Computed values

formula & symmetry & case & functional & result \\
\hline
fluorite-type ScH2 & Fm-3m & - & TPSS & mean density of states in a window of roughly ±0.2 eV centred on EF 0.230 states/eV per atom; avg. Fermi velocity vF 5.754 10⁵ m/s \\
MnP-type chromium phosphide & - & under biaxial strain of -0.75% in the (001) plane & GGA-PBE & mean density of states in a window of roughly ±0.2 eV centred on EF 0.815 states/eV per atom \\